DFT results

Calculations on Ta$_4$Cr$_3$ (Cmmm) with GGA-PBEsol yield a density of states within about 0.4 eV of the Fermi level of 0.848 states/eV per atom.
With HISS, we obtain for Y$_2$FeCo$_3$ (P6$_3$/mmc) a density of states within about 0.4 eV of the Fermi level of 0.409 states/eV per atom, a spin polarisation near the Fermi level of -21.40 % and a largest spin moment on one atom of 2.954 μB.
Calculations on TaVAl$_6$ (P4/mmm) with HSE06 hybrid DFT yield a density of states within about 0.4 eV of the Fermi level of 0.121 states/eV per atom.
With GGA-PBEsol, we obtain for a neutral iridium vacancy defect in SrCa$_2$Ir (Cmcm) (24-atom simulation cell) a density of states within about 0.4 eV of the Fermi level of 0.587 states/eV per atom.
Calculations on sulfur incorporated on the selenium sublattice in YScSe$_2$ (R$\bar{3}$m) (1 in every 14 substituted) with DFT-LDA yield a density of states within about 0.4 eV of the Fermi level of 0.528 states/eV per atom.
Calculations on chromium incorporated on the tin sublattice in Fe$_3$Sn (P6$_3$/mmc) (1 in every 6 substituted) with r2SCAN meta-GGA yield a density of states within about 0.4 eV of the Fermi level of 0.571 states/eV per atom, a spin polarisation near the Fermi level of -19.09 %, a net spin moment of the cell of 49.23 μB and a largest spin moment on one atom of 3.253 μB.
With DFT-LDA, we obtain for a neutral gallium-on-magnesium antisite defect (12-fold site) in Mg$_4$CuGa (C2/c) (24-atom simulation cell) a density of states within about 0.4 eV of the Fermi level of 0.356 states/eV per atom.
With GGA-PBEsol, we obtain for Sn4Cd4S4Te3Se (Fmm2) a density of states within about 0.4 eV of the Fermi level of 0.179 states/eV per atom.
Calculations on hafnium incorporated on the titanium sublattice (site 2 of 2) in Al$_4$Ti$_3$C$_6$ (R$\bar{3}$m) (1 in every 12 substituted) with GGA-PBEsol yield a density of states within about 0.4 eV of the Fermi level of 0.173 states/eV per atom.
Calculations on tungsten incorporated on the niobium sublattice (site 2 of 2) in Ti$_5$Nb$_3$CN$_7$ (Cm) (1 in every 6 substituted) with HISS yield a density of states within about 0.4 eV of the Fermi level of 0.260 states/eV per atom.
With HSE12, we obtain for a neutral Si vacancy (site 3 of 4) in Ge7Si4C (Cm) (36-atom cell) a density of states within about 0.4 eV of the Fermi level of 0.096 states/eV per atom.
Calculations on gallium incorporated on the tin sublattice in CuSn$_2$ (Fm$\bar{3}$m) (1 in every 16 substituted) with GGA-PBEsol (remark: doubtful) yield a density of states within about 0.4 eV of the Fermi level of 0.469 states/eV per atom.